Simulation summary

a single Mg adatom at a B step (with a triangular microfacet) of Zn(0001) was studied in transition-state theory on r2SCAN+rVV10 (remark: this method missed its lab check on barriers; only a scale, as the barrier is under 3 kT), where its Γ_hop per path on the terrace at 25 °C equals 9.1e+11 s⁻¹, its Γ_hop per path on the terrace at 100 °C equals 1e+12 s⁻¹, its Γ_hop per path on the terrace at 250 °C equals 1.2e+12 s⁻¹ and its Γ_hop per path on the terrace at 400 °C equals 1.3e+12 s⁻¹.
a single Hf adatom at a close-packed step of W(110) was studied in transition-state theory on PBEsol with r2SCAN+rVV10's prefactor (remark: the same calculation in r2SCAN+rVV10 missed its lab check on barriers), where its Γ_hop per path on the terrace at 25 °C equals 1000 s⁻¹, its Γ_hop per path on the terrace at 100 °C equals 69000 s⁻¹, its Γ_hop per path on the terrace at 250 °C equals 8.6e+06 s⁻¹ and its Γ_hop per path on the terrace at 400 °C equals 1.2e+08 s⁻¹.
a single Zr adatom at a close-packed step of V(110) was studied in transition-state theory on RPBE with PBEsol's prefactor (remark: the same calculation in r2SCAN+rVV10 missed its lab check on barriers), where its Γ_hop per path on the terrace at 25 °C equals 2.1e+10 s⁻¹ and its Γ_hop per path on the terrace at 100 °C equals 5.2e+10 s⁻¹.
Within transition-state theory on RPBE with r2SCAN+rVV10's prefactor, an isolated Cr adatom at the A-type step (square microfacet) of Ag(111) (remark: the same calculation in r2SCAN+rVV10 missed its lab check on barriers; only a scale, as the barrier is under 3 kT) is found to have a Γ_hop per path on the terrace at 25 °C of 2.9e+11 s⁻¹, a Γ_hop per path on the terrace at 100 °C of 4.1e+11 s⁻¹, a Γ_hop per path on the terrace at 250 °C of 6e+11 s⁻¹ and a Γ_hop per path on the terrace at 400 °C of 7.4e+11 s⁻¹.
Within transition-state theory on RPBE with PBEsol's prefactor, a single rhodium adatom at the B-type step edge, with its triangular microfacet, on platinum (111) (remark: the same calculation in r2SCAN+rVV10 missed its lab check on barriers; functionals disagree on its spin) is found to have a Γ_hop per path on the terrace at 25 °C of 2.3e+08 s⁻¹, a Γ_hop per path on the terrace at 100 °C of 1.5e+09 s⁻¹, a Γ_hop per path on the terrace at 250 °C of 1.3e+10 s⁻¹ and a Γ_hop per path on the terrace at 400 °C of 4.2e+10 s⁻¹.
Within transition-state theory on r2SCAN+rVV10, an isolated Zn adatom at the A-type step (square microfacet) of Au(111) (remark: this method missed its lab check on barriers) is found to have a Γ_hop per path on the terrace at 25 °C of 1.9e+10 s⁻¹ and a Γ_hop per path on the terrace at 100 °C of 4.7e+10 s⁻¹.
an isolated palladium adatom at a B step on Pd(111) was studied in transition-state theory on PBEsol (remark: the same calculation in r2SCAN+rVV10 missed its lab check on barriers; the program warned about an electronic state), where its Γ_hop per path on the terrace at 25 °C equals 1.6e+10 s⁻¹ and its Γ_hop per path on the terrace at 100 °C equals 4.1e+10 s⁻¹.
a single tungsten adatom at the B-type step edge, with its triangular microfacet, on rhenium (0001) was studied in transition-state theory on RPBE with r2SCAN+rVV10's prefactor (remark: the same calculation in r2SCAN+rVV10 missed its lab check on barriers), where its Γ_hop per path on the terrace at 25 °C equals 880000 s⁻¹, its Γ_hop per path on the terrace at 100 °C equals 1.7e+07 s⁻¹, its Γ_hop per path on the terrace at 250 °C equals 4.9e+08 s⁻¹ and its Γ_hop per path on the terrace at 400 °C equals 3.2e+09 s⁻¹.
Within transition-state theory on RPBE with r2SCAN+rVV10's prefactor, a single Mo adatom at an A step (with a square microfacet) of Os(0001) (remark: the same calculation in r2SCAN+rVV10 missed its lab check on barriers) is found to have a Γ_hop per path on the terrace at 25 °C of 43 s⁻¹, a Γ_hop per path on the terrace at 100 °C of 6600 s⁻¹, a Γ_hop per path on the terrace at 250 °C of 2e+06 s⁻¹ and a Γ_hop per path on the terrace at 400 °C of 4.9e+07 s⁻¹.
Within transition-state theory on r2SCAN+rVV10, an isolated In adatom at the A-type step (square microfacet) of Al(111) (remark: this method missed its lab check on barriers; only a scale, as the barrier is under 3 kT) is found to have a Γ_hop per path on the terrace at 25 °C of 4.6e+11 s⁻¹, a Γ_hop per path on the terrace at 100 °C of 5.4e+11 s⁻¹, a Γ_hop per path on the terrace at 250 °C of 6.4e+11 s⁻¹ and a Γ_hop per path on the terrace at 400 °C of 7e+11 s⁻¹.
a single Cr adatom at a close-packed step of Rh(100) was studied in transition-state theory on PBEsol (remark: the same calculation in r2SCAN+rVV10 missed its lab check on barriers; functionals disagree on its spin), where its Γ_hop per path on the terrace at 25 °C equals 0.024 s⁻¹, its Γ_hop per path on the terrace at 100 °C equals 18 s⁻¹, its Γ_hop per path on the terrace at 250 °C equals 34000 s⁻¹ and its Γ_hop per path on the terrace at 400 °C equals 2.2e+06 s⁻¹.
Within transition-state theory on RPBE with PBEsol's prefactor, a single Ag adatom at an A step (with a square microfacet) of Zr(0001) (remark: the same calculation in r2SCAN+rVV10 missed its lab check on barriers; the slab's magnetism may be an artefact) is found to have a Γ_hop per path on the terrace at 25 °C of 5e+10 s⁻¹.
Within transition-state theory on r2SCAN+rVV10 with PBEsol's prefactor, a single gold adatom at the B-type step edge, with its triangular microfacet, on titanium (0001) (remark: this method missed its lab check on barriers; the program warned about an electronic state; only a scale, as the barrier is under 3 kT) is found to have a Γ_hop per path on the terrace at 250 °C of 9.8e+10 s⁻¹ and a Γ_hop per path on the terrace at 400 °C of 1.8e+11 s⁻¹.
an isolated Ag adatom at the A-type step (square microfacet) of Ir(111) was studied in transition-state theory on PBEsol with r2SCAN+rVV10's prefactor (remark: the same calculation in r2SCAN+rVV10 missed its lab check on barriers), where its Γ_hop per path on the terrace at 25 °C equals 1.3e+10 s⁻¹ and its Γ_hop per path on the terrace at 100 °C equals 3.3e+10 s⁻¹.
a single rhodium adatom at the B-type step edge, with its triangular microfacet, on hafnium (0001) was studied in transition-state theory on PBEsol (remark: the same calculation in r2SCAN+rVV10 missed its lab check on barriers), where its Γ_hop per path on the terrace at 25 °C equals 1e+07 s⁻¹, its Γ_hop per path on the terrace at 100 °C equals 1.3e+08 s⁻¹, its Γ_hop per path on the terrace at 250 °C equals 2.3e+09 s⁻¹ and its Γ_hop per path on the terrace at 400 °C equals 1.1e+10 s⁻¹.
Within transition-state theory on r2SCAN+rVV10 with PBEsol's prefactor, an isolated Cr adatom at the A-type step (square microfacet) of Ru(0001) (remark: this method missed its lab check on barriers; functionals disagree on its spin; the slab's magnetism may be an artefact) is found to have a Γ_hop per path on the terrace at 25 °C of 1.4e+10 s⁻¹, a Γ_hop per path on the terrace at 100 °C of 5.1e+10 s⁻¹ and a Γ_hop per path on the terrace at 250 °C of 2.3e+11 s⁻¹.
a single Sb adatom at a close-packed step of Cu(100) was studied in transition-state theory on RPBE with r2SCAN+rVV10's prefactor (remark: the same calculation in r2SCAN+rVV10 missed its lab check on barriers), where its Γ_hop per path on the terrace at 25 °C equals 45 s⁻¹, its Γ_hop per path on the terrace at 100 °C equals 6600 s⁻¹, its Γ_hop per path on the terrace at 250 °C equals 1.9e+06 s⁻¹ and its Γ_hop per path on the terrace at 400 °C equals 4.4e+07 s⁻¹.